Crystal & Space group & Case & Functional & Remark & Result \\
\hline
diamond cubic Si & Fd-3m & In on Si's site next to interstitial C, charge -1, Cs symmetry, local vibrational mode: the highest of 3 & DFT (r2SCAN) & - & harmonic vibrational frequency 1103 cm-1; harmonic vibrational frequency (64-site supercell, single k-point) 1114 cm-1; harmonic vibrational wavenumber after ¹²C → ¹³C isotopic substitution of the defect's C 1067 cm-1 \\
amorphous SiO₂ surface with 4.1 OH groups per nm² & - & band of the Si-O stretch of OH bonded to Si (mixed with the motion of the slab's own bonds; the higher in wavenumber of 2 such; one mode per cell) at the reacting site before the step O-H* + SiMe3Cl → O-SiMe2Cl* + CH4, 1.5 nm² supercell & r2SCAN+rVV10 & such values missed their lab check in r2SCAN+rVV10; one small patch, and a learned potential made the glass & harmonic frequency 964 cm-1; harmonic wavenumber after deuteration (H → D) 944 cm-1 \\
hydroxylated α-Al₂O₃(0001) with a bridging OH density of 15.3 nm⁻² & - & gain peak (mostly the O-H stretch of hydrogen-bonded OH bonded to two Al; the 2nd highest in wavenumber of 3 such) in the infrared difference spectrum (after less before, reacting groups only, field normal to the surface, 20 cm-1 line width) of the step O-H* + MoF6 → O-MoF5* + HF, 1.4 nm² supercell & r2SCAN+rVV10 & such values missed their lab check in r2SCAN+rVV10; the product may have lower forms & harmonic frequency 3768 cm-1 \\
baddeleyite-type HfO₂ & - & H-N pair (Hᵢ–Nᵢ), charge +2, C1 symmetry, local vibrational mode: the 4th highest of 4 & DFT (r2SCAN) & its lab check passed, but had no case like this; the structure may be metastable in r2SCAN & harmonic vibrational frequency 924 cm-1; localised-mode wavenumber in the harmonic approximation for ¹⁵N rather than ¹⁴N on the defect's N site 907 cm-1 \\